Calculated properties

- orthorhombic gadolinium aluminum oxide (GdAlO$_{3}$) (Pnma, orthorhombic): DFT (r2SCAN) density ρ 6.00 g/cm³, energy relative to competing phases 135 meV atom⁻¹, E$_{coh}$ 6.67 eV atom⁻¹ [experiment: GdAlO3 (perovskite, Pnma): density 7.44 g/cm³ (from unit-cell volume)]
- GdSc22AlTe12S24 (Pmm2): r²SCAN+rVV10 density ρ 3.86 g/cm³, energy relative to competing phases 40 meV atom⁻¹, E$_{coh}$ 5.30 eV atom⁻¹
- ThCr2Si2-type GdIr$_{2}$Si$_{2}$: DFT (r2SCAN) density ρ 11.99 g/cm³, energy relative to competing phases -116 meV atom⁻¹, E$_{coh}$ 6.67 eV atom⁻¹, total DOS at the Fermi energy 0.25 per eV per atom
- hexagonal zirconium manganese germanide (ZrMnGe) (P6$_{3}$mc, hexagonal): DFT (r2SCAN) density ρ 7.08 g/cm³, energy relative to competing phases 208 meV atom⁻¹, E$_{coh}$ 4.77 eV atom⁻¹, total DOS at the Fermi energy 0.44 per eV per atom